Compound & Case & Method & Remark & Result \\
\hline
aqueous Si–N hydrolysis of the Si(OH)3-NHSi(NH2)3 cluster model of SiN_x with water as the attacking species & 3 additional explicit water molecules, pure water, associative pathway, not the lowest one found & r2SCAN-D4/SMD//B3LYP-D4 & this method missed its lab check; ωB97M-V's Si-N barriers are far below those from measured etch rates & Gibbs free energy barrier at 25 °C (largest rise from the reactants or any preceding minimum) 69.6 kJ mol⁻¹ \\
the aqueous cleavage of the Si-O bond of SiF3-OH by water (helped by H3PO4) & 3 further explicit waters, etchant at 1 mol/L, associative path & PBE0-D3(BJ)/SMD//B3LYP-D4 & this method missed its lab check & Gibbs free energy barrier at 25 °C (largest rise from the reactants or any preceding minimum) 36.6 kJ mol⁻¹; log10 of the Eyring rate constant per bond (s⁻¹) at 25 °C and 1 M etchant 6.4 \\
aqueous Si–Si hydrolysis of the silicon model cluster Si(SiH3)(OH)2–SiH3 & +6 explicit H2O, pure H2O, associative & LC-ωPBE-D3(BJ)/SMD//B3LYP-D4 & this method missed its lab check & Gibbs free energy barrier at 25 °C (largest rise from the reactants or any preceding minimum) 92.6 kJ mol⁻¹; log10(k_Eyring/s⁻¹) per bond at 25 °C in pure water -3.4 \\
Si-O bond breaking by HF(aq) in SiO2 modeled as a SiF3-OSiH3 cluster & 6 added explicit waters, c(etchant) = 1 mol/L, along the associative path & PBE0-D3(BJ)/SMD//B3LYP-D4 & this method missed its lab check; rough, as its top isn't a saddle & Gibbs free energy barrier at 25 °C (largest rise from the reactants or any preceding minimum) 34.6 kJ mol⁻¹; log10 of the Eyring rate constant per bond (s⁻¹) at 25 °C and 1 M etchant 6.7 \\
the aqueous cleavage of the Si-N bond of Si(NHSiH3)(NH2)2-NH2 (a cluster model of silicon nitride) by HF & 3 further explicit waters, etchant at 1 mol/L, associative path & PBE0-D3(BJ)/SMD//B3LYP-D4 & this method missed its lab check; ωB97M-V's Si-N barriers are far below those from measured etch rates & maximum Gibbs energy rise from the reactants or any on- or off-path minimum to a later transition state at 25 °C 23.8 kJ mol⁻¹; log10 of the Eyring rate constant per bond (s⁻¹) at 25 °C and 1 M etchant 8.6 \\
the aqueous oxidation of the Si-Si bond of SiH(OSiH3)(SiH3)-SiH3 (a cluster model of silicon's native oxide) by ClO⁻ & 3 further explicit waters, etchant at 1 mol/L, one-step oxidation & ωB97M-V/C-PCM//B3LYP-D4 & this method missed its lab check; only the oxidant's O transfer was searched, and its Cl transfer may be much faster & Gibbs free energy barrier at 25 °C (largest rise from the reactants or any preceding minimum) 40.9 kJ mol⁻¹; log10 of the Eyring rate constant per bond (s⁻¹) at 25 °C and 1 M etchant 5.6 \\
breaking by HF2⁻ in the presence of NH4⁺, in water, of the Si-Si bond of an edge SiF2-Si on a ten-atom silicon cage capped with H (a (100)-face cluster model of silicon) & 1 M pre-complexed etchant, +3 explicit H2O, associative route, alternative to the lowest route found & LC-ωPBE-D3(BJ)/SMD//B3LYP-D4 & this method missed its lab check; rough, as a constrained structure stands in for a saddle & Gibbs free energy barrier at 25 °C (largest rise from the reactants or any preceding minimum) 71.4 kJ mol⁻¹ \\
Si–Si bond oxidation by H2O2 in the presence of NH3 in water (SiH(SiH3)(OH)-SiH3 cluster model of Si) & 3 extra waters included explicitly, relative to the preassociated etchant at 1 M, multistep oxidation path & LC-ωPBE-D3(BJ)/SMD//B3LYP-D4 & this method missed its lab check & Gibbs free energy barrier at 25 °C (largest rise from the reactants or any preceding minimum) 68.5 kJ mol⁻¹; base-10 logarithm of the per-bond Eyring rate in s⁻¹ at 25 °C and a pre-associated etchant concentration of 1 mol L⁻¹ 0.8 \\